Ga2B3N5 [Cm]; PBEsol; V/N: 7.8 Å3/atom
SrScAg2Ga2 [P-3m1], +2.25% axial strain in the [0001] direction; r2SCAN; mean transverse strain ε_trans: -0.241 %
YCo2As2 [I4/mmm]; LDA; lowest optical phonon frequency at Γ (imaginary shown as negative): 126.6 cm^-1
YGaO3 [Pm-3m]; LDA; calculated smallest direct gap: 3.384 eV
Y6CdIn5 [Cmmm]; PBEsol; V/N: 25.3 Å3/atom
V4WC4N [R-3m]; PET-MAD-S 1.6 (machine-learned potential); V/N: 9.2 Å3/atom
TaVIr2 [I4/mmm]; RPA@r2SCAN; total energy minus that of the P4/mmm configuration in which 0% of pairs are unlike: -9.540 meV atom⁻¹
C4H10N4O2 [P-1], under 4 GPa; rVV10 (remark: doubtful: the cell isn't fully relaxed); average electron effective mass: 1.92 m₀